Computed values

Formula  Symmetry  Case  Method  Remark  Result
the reaction Pt(CH3)3(Cp)* → Pt(CH3)3* + (Cp)* on Pt(111)  -  -  harmonic transition-state theory on rev-vdW-DF2  this method missed its lab check on barriers; only an estimate, as no saddle converged  log10 of the forward rate coefficient in s⁻¹ at 200 °C 7.5; log10 of the forward rate coefficient in s⁻¹ at 300 °C 8.5; log10 of the forward rate coefficient in s⁻¹ at 400 °C 9.1; 300 °C reverse rate constant per site at unit coverages, log10(k/s⁻¹) -12.1; log10 γ at 300 °C, γ = reaction probability per gas-surface collision 0.0
zirconium-doped 2H-MoS2 (P63/mmc) at a doping level of 7.7×10²⁰ atoms/cm³ (4.17% Mo-site substitution)  -  ordered uncharged dopants in a bulk layered crystal, r2SCAN+rVV10-optimized lattice of the undoped material, spin-orbit effects ignored  TASK on r²SCAN+rVV10 geometries  not checked against measurements; its carriers just fill a band of the ordered array, and might be free in a random alloy  energy of the conduction valley at K relative to the valley between Γ and K (undoped host) -0.072 eV; change on doping in the energy of the conduction valley at K relative to the valley between Γ and K 0.037 eV
reaction Mo((CH3)3CN)2(N(CH3)2)2* → Mo(CH3C(CH2)(CH3)N)((CH3)3CN)(N(CH3)2)2* + H* on Mo(321) precovered with 16.2 B per nm²  -  simulation cell of 1.67 nm² in the surface plane  harmonic transition-state theory on r²SCAN+rVV10//rev-vdW-DF2  the same calculation in rev-vdW-DF2 missed its lab check on clean surfaces' barriers; the barrier may be far too high, as the path may not begin at the reactant's lowest pose; may be too fast, as any rise to the separated fragments isn't counted  log10 γ at 300 °C, γ = reaction probability per gas-surface collision 0.0
reaction Hf(cyclo[C(CH2)CHCHCHCH])* → Hf* + cyclo[C(CH2)CHCHCHCH]* on Hf/N-terminated HfN(100)  -  -  RPBE//rev-vdW-DF2  this method puts whole depositions too far uphill  ΔrE for separately adsorbed species 1.60 eV
single N atom adsorbed on Rh(100)  -  -  r²SCAN+rVV10  not checked against measurements; the program warned about an electronic state  Ead, free-atom reference (negative for exothermic adsorption) -5.491 eV
TiSi2(C54)(001), rearranged from the bare surface, at 5.1 adsorbed F per nm²  -  reaction 1/2 F2(g) → F(surface), lateral cell area of 1.57 nm²  r²SCAN+rVV10  not checked against measurements; a rebuilt layer, which a real surface needn't reach  avg. reaction energy, zero to current coverage -4.59 eV; average reaction energy from 3.8 per nm² to this coverage -4.58 eV
fragmentation of surface-bound Al(CH3)3 into surface-bound Al(CH3)2 and CH3 on aluminum-terminated Al3Ta(110) with 17.2 predeposited aluminum atoms per square nanometer  -  simulation cell of 1.4 nm² in the surface plane  r²SCAN+rVV10//rev-vdW-DF2  the same calculation in rev-vdW-DF2 missed its lab check on clean surfaces' barriers; the surface itself rearranges  activation barrier relative to the adsorbed reactant 0.31 eV; activation energy of the reverse reaction from the separately adsorbed products 0.31 eV; ETS − E(gas-phase reactant) -0.41 eV
hydroxylated bixbyite In2O3(111) surface with 3.4 bridging OH groups per nm²  -  surface In atom (bonded to 5 O, and to F of the adsorbate; 1.4 Å below the adsorbate-free surface's top heavy atom; one of 2 alike) beside the adsorbed product of the step O-H* + WF6 → O-WF5* + HF, coverage 0.56 × 10¹⁴ cm⁻²  r²SCAN ΔSCF on r²SCAN+rVV10 geometries  its lab check passed, but had no case like this; the product may have lower forms  In 3d5/2 CLS relative to the substrate component 0.34 eV; initial-state term of ΔEB(In 3d5/2) relative to the substrate line 0.24 eV; screening component of the substrate-referenced indium 3d5/2 binding-energy shift 0.10 eV
clean Cu(111)  -  one impact of a neutral 35 eV Ar atom, θi = 0° from the normal, aim point 0.1 Å off the center of the widest top-layer gap, impact parameter b = 1.36 Å (top Cu) and 1.47 Å (top Cu), T_slab = 0 K, depth = 0 at the topmost host atom, positive downward  r²SCAN molecular dynamics  one trajectory, not a mean  instantaneous penetration depth of the projectile at 27.8 fs -0.50 Å; instantaneous penetration depth of the projectile at 41.2 fs 0.23 Å; instantaneous penetration depth of the projectile at 113.6 fs 0.21 Å; instantaneous penetration depth of the projectile at 158.6 fs -1.08 Å; instantaneous penetration depth of the projectile at 197.5 fs -2.38 Å; instantaneous penetration depth of the projectile at 235.5 fs -3.68 Å
ordered Hf0.5Zr0.5O2  Pc  (La_Zr + La_Zr) complex, polar orthorhombic phase, Hf and Zr in alternate (001) planes, charge -1, spin 1/2, about C1 symmetry, nucleus: O with 1 O at 2.06 Å, 1 Hf at 2.08 Å, 1 Zr at 2.12 Å and 1 La at 2.30 Å, with the most spin  HSE06  this charge is never the stable one  PAW-sphere p spin population of the atom 0.454 electrons
Al2O3 film on (0001)-oriented 4H-SiC  -  O atom (bonded to 3 Al at 1.77 to 1.81 Å; 4.1 Å from the defect's centre; 4.4 Å into the amorphous Al2O3 from the interface at the C face (000-1) of 4H-SiC) at an O vacancy (charge +2; 2.1 Å into the amorphous Al2O3 from the interface at the C face (000-1) of 4H-SiC) in a stack  PBEsol ΔSCF on HSE06 geometries  atoms' shifts narrowly missed their lab check; one small model of the interface; includes a wider rearrangement of the stack  defect-induced shift in the O 1s binding energy of the same atom 1.76 eV; initial-state term of ΔEB(O 1s) relative to the same atom in the defect-free model 1.75 eV; O 1s chemical shift due to final-state effects, relative to the same atom in the defect-free system 0.01 eV
one He atom on free-standing monolayer 1H-MoS2 with a vacancy of one Mo and all its six S neighbours  -  in the van der Waals well  RPBE-D3(0) on r²SCAN+rVV10 geometries  -  magnetic moment from the integrated net spin density 6 μ_B
an O vacancy with added Cl near the interface of monoclinic HfO2(001) on amorphous SiO2  -  0.7 Å into the monoclinic HfO2 from interface 1  HISS  one site in one model; the defect moves or rebonds away from this site; the same calculation in HSE06 missed its lab check  (+1/0) charge transition level above the VBM of monoclinic HfO2 5.96 eV
(-111)-oriented monoclinic HfO2 after surface hydroxylation (2.3 × 10¹⁴ terminal and 2.3 × 10¹⁴ bridging OH groups/cm²)  -  surface O atom (bonded to H and Hf, and to Si of the adsorbate; donating an H bond to O; 0.2 Å above the adsorbate-free surface's top heavy atom) beside intact adsorbed SiI4, coverage 0.76 × 10¹⁴ cm⁻²  r²SCAN+rVV10  partly dissociated, with a bond stretched by over 18%; at best metastable, as a reacted form is lower  r(O-H) 0.99 Å; r(O-Hf) 2.33 Å; d(O–Si_ads) 1.69 Å; H···O distance as donor D in D–H···O 1.83 Å
cubic osmium monosilicide  Pm-3m  freestanding [111]-oriented nanowire, 0.94 nm in diameter,, 28-atom Os14Si14 repeat unit, axial transport at 300 K  RPBE on rescaled r²SCAN geometries  not checked against measurements  conductance in the ballistic limit (Fermi energy shifted by -0.2 eV) 6.89 G₀; conductance in the ballistic limit (Fermi energy shifted by -0.1 eV) 7.46 G₀; conductance in the ballistic limit (Fermi energy shifted by +0.1 eV) 5.52 G₀; conductance in the ballistic limit (Fermi energy shifted by +0.2 eV) 4.12 G₀
chd* → cyclo[CH2CHCHCHCHCH]* + H* on the (0001) facet of Ru precovered with 2.9 PF3 per square nanometre  -  1.02 nm² cell, chd: 1,3-cyclohexadiene  harmonic transition-state theory on r²SCAN+rVV10//rev-vdW-DF2  the same calculation in rev-vdW-DF2 missed its lab check on clean surfaces' barriers; any barrier to entering the layer is left out; may be too fast, as any rise to the separated fragments isn't counted  log10 of the probability of reaction per impinging gas molecule at 300 °C, provided the layer does not block it 0.0